Calculated properties

According to r²SCAN+rVV10, the ligand transfer O* + SOF2 → O-SOF* + F*, which hands F to a top In atom (originally bonded to 5 O) on bare bixbyite In2O3(111) (1.78 nm² cell) has a F-In distance at the transition state (a bond that the reaction forms) of 2.05 Å, a S-O distance at the transition state (a bond that the reaction forms) of 1.68 Å, a S-F distance at the transition state (a bond that the reaction breaks) of 2.23 Å and a lower bound on the transition state's imaginary frequency of 261 cm-1.